Computed values

- Mo4B (space group Pmmn): r2SCAN meta-GGA ρ 9.70 g/cc, energy relative to the most stable decomposition products 7 meV/atom, E_coh per atom 5.95 eV/atom, density of states at the Fermi level 0.48 per eV per atom
- Cd2InSbTe2 (space group Imm2): HSE06 with spin-orbit coupling theoretical E_g 0.78 eV
- CuMn2WO6 (space group P1): r2SCAN+U+rVV10 formation enthalpy -1.84 eV/atom
- La2NbO4 (space group Cm): r2SCAN meta-GGA formation enthalpy -3.20 eV/atom
- CsPO3 (space group P2_1/c): r2SCAN0 magnetic moment 0.00 Bohr magnetons per atom
- RhBi2 (space group P-1), (100) surface: r2SCAN+rVV10 surface energy 0.29 J/m²
- Tl2HgSnTe4 (space group I-42m), (310) face: r2SCAN+rVV10 surface energy 0.38 J/m²
- Ca2Ge (space group Fm-3m): r2SCAN meta-GGA magnetic moment 0.00 Bohr magnetons per atom
- CuNbCO5 (space group C2/c): r2SCAN+rVV10 maximum on-site magnetic moment 0.70 μ_B, magnetic polarization J 0.03 T, min(E_non-FM) − E_FM -37 meV per magnetic atom
- CsAg (space group Pm-3m): r2SCAN meta-GGA volume 43.6 Å³ per atom
- GaSnTaO6 (space group P-1): r2SCAN+rVV10 formation enthalpy -2.47 eV/atom
- CuS2 (space group P-42_1m): r2SCAN+rVV10 modulus of rigidity 22 GPa, elastic modulus 55 GPa
- NaHgAs (space group P4/nmm): the relaxation of a second structure type (r2SCAN) change in DFT band gap on going to the half-Heusler structure 0.00 eV, volumetric change ΔV/V on adopting the C1_b (half-Heusler) structure -1.2 %
- C8HS (space group P1): r2SCAN+rVV10 volume 10.8 Å³ per atom
- BaCo2SnN2 (space group P-1): r2SCAN meta-GGA (remark: the magnetic order is undecided) maximum on-site magnetic moment 2.03 μ_B, magnetic polarization J 0.38 T, absolute spin polarisation at the Fermi level 23 %, min(E_non-FM) − E_FM 0.0 meV per magnetic atom
- Ba3LaCuAs4 (space group P2_1/c): r2SCAN meta-GGA theoretical direct gap E_g^dir 0.44 eV